Computed values

With DFT (PBEsol), we obtain for platinum telluride (PtTe) (space group P63mc) an electrical resistivity at 300 K of 24.7 μΩ cm. With r2SCAN meta-GGA, we obtain for niobium carbide (Nb10C7) (space group C2/m) an electrical resistivity at 300 K of 71.4 μΩ cm. With DFT (PBEsol), we obtain for ScZr2B2N2 (space group R-3m) an electrical resistivity at 300 K of 11.5 μΩ cm. Calculations on LiPdGa2 (space group Fm-3m) with DFT (PBEsol) yield an electrical resistivity at 300 K of 9.9 μΩ cm. With r2SCAN meta-GGA, we obtain for SmRhBi (space group Pnma) an electrical resistivity at 300 K of 66.4 μΩ cm. With r2SCAN meta-GGA, we obtain for ZrTi3B8 (space group P6/mmm) an electrical resistivity at 300 K of 6.7 μΩ cm. With r2SCAN meta-GGA, we obtain for NdPt3B (space group P4mm) an electrical resistivity at 300 K of 8.4 μΩ cm. Calculations on PrNi2Pd2Al (space group Cmmm) with r2SCAN meta-GGA yield an electrical resistivity at 300 K of 13.8 μΩ cm. With r2SCAN meta-GGA, we obtain for Mo5GeB2 (space group I4/mcm) an electrical resistivity at 300 K of 40.4 μΩ cm. With r2SCAN meta-GGA, we obtain for potassium yttrium oxide (K2YO2) (space group P-3m1) an electrical resistivity at 300 K of 3.6 μΩ cm. With r2SCAN meta-GGA, we obtain for the Sc-Hf-Ta-Ru compound Sc2HfTaRu4 (space group P4/mmm) an electrical resistivity at 300 K of 4.3 μΩ cm. With r2SCAN meta-GGA, we obtain for the Pt-Hg-Zn compound Pt5HgZn4 (space group P4/m) an electrical resistivity at 300 K of 4.7 μΩ cm. Calculations on the Y-Au-Sn compound Y2Au2Sn (space group P42/mnm) with r2SCAN meta-GGA yield an electrical resistivity at 300 K of 43.6 μΩ cm. With r2SCAN meta-GGA, we obtain for Hf3AsSe2 (space group P-62m) an electrical resistivity at 300 K of 36.3 μΩ cm. With r2SCAN meta-GGA, we obtain for lanthanum platinum boride (LaPt3B) (space group P4mm) an electrical resistivity at 300 K of 8.6 μΩ cm. With r2SCAN meta-GGA, we obtain for the Ti-Os-Cd compound Ti6Os5Cd (space group P4/mmm) an electrical resistivity at 300 K of 27.7 μΩ cm. Calculations on Ti8N7 (space group Fm-3m) with r2SCAN meta-GGA yield an electrical resistivity at 300 K of 51.2 μΩ cm. With r2SCAN meta-GGA, we obtain for Ti5B4C3 (space group P-3m1) an electrical resistivity at 300 K of 12.1 μΩ cm. With r2SCAN meta-GGA, we obtain for the Sr-Rh-Ga-Al compound SrRhGa2Al4 (space group P4/mmm) an electrical resistivity at 300 K of 12.8 μΩ cm. With r2SCAN meta-GGA, we obtain for the Dy-Pt-Al compound DyPtAl (space group Pnma) an electrical resistivity at 300 K of 33.9 μΩ cm. With DFT (PBEsol), we obtain for RbAg3Au2 (space group P6/mmm) an electrical resistivity at 300 K of 7.8 μΩ cm. With r2SCAN meta-GGA, we obtain for Cs6SBr (space group C2/m) (remark: relaxed again to a b axis 6% longer than its try's) an electrical resistivity at 300 K of 40.2 μΩ cm. With r2SCAN meta-GGA, we obtain for scandium magnesium boride (ScMg3B8) (space group P6/mmm) an electrical resistivity at 300 K of 11.8 μΩ cm. Calculations on the Li-Pd-Ag compound Li2PdAg2 (space group R-3m) with r2SCAN meta-GGA yield an electrical resistivity at 300 K of 3.6 μΩ cm. Calculations on niobium beryllium carbide (NbBe2C2) (space group P-3m1) with r2SCAN meta-GGA yield an electrical resistivity at 300 K of 25.5 μΩ cm. Calculations on SrPd4Cu5Zn4 (space group I4/mcm) with r2SCAN meta-GGA yield an electrical resistivity at 300 K of 9.0 μΩ cm. Calculations on scandium oxide (Sc3O4) (space group Pm-3m) with r2SCAN meta-GGA yield an electrical resistivity at 300 K of 17.0 μΩ cm. With r2SCAN meta-GGA, we obtain for Na3Au2 (space group P42/mnm) an electrical resistivity at 300 K of 18.4 μΩ cm. Calculations on the Hf-Pd-Au compound HfPd2Au3 (space group C2/m) with r2SCAN meta-GGA yield an electrical resistivity at 300 K of 19.5 μΩ cm. Calculations on rhenium osmium boride (ReOs3B4) (space group P-6m2) with r2SCAN meta-GGA yield an electrical resistivity at 300 K of 9.4 μΩ cm. Calculations on InHf6N4 (space group R-3m) with r2SCAN meta-GGA yield an electrical resistivity at 300 K of 43.4 μΩ cm. Calculations on the Co-Cu-Al compound CoCuAl3 (space group P3m1) with DFT (PBEsol) yield an electrical resistivity at 300 K of 12.8 μΩ cm.